1. gallium nitride (GaN), Pt_i center, charge +3, spin 1/2, about C1 symmetry, nucleus: Ga with 4 N at 1.82 to 2.09 Å and 1 Pt at 2.40 Å, 2.4 Å from the atom with the most spin: r2SCAN on HSE06 geometries (remark: this charge is never the stable one; the isotropic part lacks core polarization; in a test radical the isotropic part was over 25% off the all-electron value) isotropic ⁶⁹Ga hyperfine coupling a -23.5 MHz, axial ⁶⁹Ga hyperfine coupling b (A∥ = a + 2b) 1.16 MHz
2. beta-gallium(III) oxide (C2/m), (C_O–C_O) defect complex, charge +1, spin 1/2, on the O site with 3 Ga at a mean 1.91 Å and the O site with 3 Ga at a mean 1.91 Å, about Ci symmetry, nucleus: Ga with 5 O at 1.94 to 2.11 Å and 1 C at 2.13 Å, 2.13 Å from the atom with the most spin, mean of 2 alike: r2SCAN on HSE06 geometries (remark: the isotropic part lacks core polarization; in a test radical the isotropic part was over 25% off the all-electron value) isotropic ⁶⁹Ga hyperfine coupling a 621 MHz, axial ⁶⁹Ga hyperfine coupling b (A∥ = a + 2b) 24.9 MHz